Simulation summary

Formula & Space group & Case & Functional & Remark & Result \\
\hline
Ge at the coincidence interface of Rh(111) with β-Si3N4(0001) & - & one solute atom per 1.56 nm², matched at 25:3 surface cells, rotated by 30°, Si3N4 strained by 2% and 2% & DFT (r2SCAN) & this method missed its lab check; an idealized interface, with no sites tried inside the Si3N4; the host has moments that may be an artifact; the fracture surfaces are metastable & Rice-Wang change in the work of separation per solute atom (negative if embrittling) (solute on the Rh fracture surface) -0.07 eV; change in the work of separation per area (solute on the Rh fracture surface) -0.01 J/m² \\
clean Al(111) single-crystal surface & - & ordered monolayer of the sulfonic acid C18H38O3S (R-SO3H → RSO3* + ½ H2, R = octadecyl), coverage 4.84 molecules nm⁻², 1 per surface cell & r2SCAN+rVV10 on rev-vdW-DF2 geometries & not checked against measurements & work function of the uncoated surface 4.21 eV \\
bromellite (beryllium oxide) & - & $\mathrm{F_{O}}$–$\mathrm{B_{Be}}$ complex, charge 0, C1 symmetry, local vibrational mode: the only one & DFT (r2SCAN) & its lab check passed, but had no case like this; may lie within the host's longitudinal optical band & harmonic wavenumber 1110 cm-1; harmonic wavenumber (¹⁰B in place of ¹¹B at the defect's B) 1138 cm-1 \\
a Ga dangling bond (backed by two As and one O) near the interface of Al2O3 on cation-terminated In0.5Ga0.5As(001) & - & 0.5 Å into the In0.5Ga0.5As from interface 1, the upper cation-terminated (001) face of In0.5Ga0.5As against Al2O3, total charge 0, reaction: Ga-H + H′2 → Ga-H′ + HH′ & RPBE & one path at one site in one model; not checked against measurements & energy of the initial state relative to the neutral passivated site alone and H2 in the gas 0.34 eV; energy of the transition state relative to the neutral passivated site alone and H2 in the gas 1.51 eV; energy of the final state relative to the neutral passivated site alone and H2 in the gas 0.26 eV \\
amorphous Ga-Zn-O with Ga:Zn = 1:5 & - & O atom (neighbours Ga at 1.84 Å (which has 4 O), Zn at 1.90 Å (4 O), Zn at 1.98 Å (4 O)), defect-free quenched configuration #2, spectral broadening 1 eV, measured ZnO peak used as the energy calibration standard & r2SCAN with half a core hole & not checked against measurements; a learned potential made the glass & peak cross-section of the O K-edge absorption (the only peak) 1.36 Mb \\
amorphous In-Ga-Zn oxide (In:Ga:Zn = 4:2:3) & - & O atom (bonded to 2 Ga and 1 Zn; 3.34 Å from the defect) at an O vacancy (charge 0; the missing O was bonded to 1 In, 1 Ga and 1 Zn; nearest metals Ga at 1.7 Å, Zn at 1.9 Å, In at 2.4 Å, Zn at 3.0 Å and Zn at 3.5 Å) & LAK on r2SCAN geometries & such values missed their lab check; a learned potential made the glass & quadrupole coupling C_Q of ¹⁷O 4.25 MHz \\
O$_{2}$ on the clean TiO$_{2}$-terminated tetragonal SrTiO$_{3}$(001) surface & - & undissociated, 0.83 molecules/nm² & r2SCAN+rVV10 & the real surface's reconstruction is left out & shortest bond from adsorbate O to surface Ti 2.46 Å; largest change in O-O bond length on adsorption -0.001 Å \\
clean Pt(111) single-crystal surface & - & ordered monolayer of the alkyne C14H26 (R-C≡CH → RCC* + ½ H2, R = dodecyl) & optB88-vdW on rev-vdW-DF2 geometries & not checked against measurements; a small difference, which magnifies errors & reaction energy per added molecule (on going from 3.75 to 4.28 per nm², negative if favourable) -1.7 eV; reaction energy per added molecule (on going from 4.28 to 5.00 per nm², negative if favourable) -2.7 eV \\
LiF(100) slab & - & ligand transfer F* + Hacac → acac* + HF, which hands acac to a top Li atom (originally bonded to 5 F), surface area of 1.18 nm² per cell & r2SCAN+rVV10 & not checked against measurements; other bonds change too; the ligand ends on another atom & reaction energy (from the separated reactants to the separated products) 1.04 eV \\
monoclinic ZrO2 & P21/c & Fe on Zr's site, net spin 5 μB at charge -1 and 4 μB at charge -2 & hybrid DFT (HSE06) & the host also self-traps holes; such values missed their lab check & emission width at 0 K (hole capture at charge -2) 0.55 eV \\
hydroxylated monoclinic HfO$_{2}$(001) surface (7.6 bridging OH/nm²) & - & intact adsorbed MoO2Cl2, θ = 0.95 nm⁻² & r2SCAN on r2SCAN+rVV10 geometries & - & shift of the vacuum level by the adsorbate (relative to the adsorbate-free surface) 0.58 eV \\
aqueous conversion of [In(C4H4O6)(OH)(H2O)4] (octahedral, singlet, ligand bound by 1 carboxyl O, protonated at alcohol O ×2) to [In(C4H4O6)(OH)(H2O)2] (octahedral, singlet, ligand bound by 1 alcohol OH and 2 carboxyl O, protonated at alcohol O and coordinated alcohol O) & - & balanced by liquid water; ligand, in any protonation state: L-tartrate & PBE0-D3(BJ)/SMD//B3LYP-D4 with no outer waters & not checked against measurements & standard Gibbs energy change at 25 °C -2.2 kJ/mol \\
diffusion of the Si self-interstitial along the coincidence interface of tetragonal MoSi2(110) with Si-terminated 3C-SiC(111) & - & domain-matched at 4:9 surface unit cells, 0.1° twist, SiC carrying strains of -2% and -2.3% & RPBE & the same calculation in r2SCAN missed its lab check; an idealized interface & migration barrier in the easiest direction minus the bulk's, plus the segregation energy -2.08 eV \\
amorphous Si$_{3}$N$_{4}$ terminated with 4.3 F and 4.3 NH per nm² & - & surface Si atom (bonded to F and 3 N; 1.7 Å below the adsorbate-free surface's top heavy atom) beside adsorbed atomic O, θ = 0.86 nm⁻² & r2SCAN on r2SCAN+rVV10 geometries & one small patch, and a learned potential made the glass; the surface is metastable, as it has a lower form; a bond of the surface opens & Bader charge of Si (ground state) 3.14 e; Bader charge of Si (with the core hole, counting its charge) 3.24 e \\
a-In–Ga–Zn–O with cation ratio In:Ga:Zn = 10:1:1 & - & O atom (bonded to 2 In and 1 Ga; 3.47 Å from the defect) at an O vacancy holding one H (charge -1; as H on metal; the missing O was bonded to 3 In and 1 Ga; nearest metals In at 1.8 Å, Ga at 1.9 Å, In at 2.4 Å, In at 2.8 Å and In at 3.4 Å) & DFT (r2SCAN) & not checked against measurements; a learned potential made the glass; it may ionize in a larger cell; metals trap two of the electrons, and in HSE06 such forms are almost never as stable as charge +1; without the cell's charged background, about 0.2 eV higher per unit of positive charge; with the core hole its sign may differ & initial-state O 1s binding-energy shift (relative to its element's mean in the defect-free film) -0.02 eV; initial-state O 1s binding-energy shift (relative to the same atom without the defect) -0.30 eV \\
ordered Ga$_{0.5}$Al$_{0.5}$Sb & #115 & $\mathrm{Re_{Ga}}$, ordered alloy & r2SCAN+rVV10 with HSE06 band edges & spin-orbit coupling matters here, and is left out; less sure for a partly filled d or f shell & transition level above valence band (+1/0) 0.23 eV; transition level below conduction band (+1/0) 0.86 eV \\